Calculated properties

Task: estimate the GGA-PBEsol result for Ga₆PN₃Sb₂ (Cm) (remark: doubtful: the cell and its end members may not have kept one structure).
Answer: mixing enthalpy with respect to Cm Ga₃P₂Sb and Cm Ga₃N₂Sb 143.6 meV per atom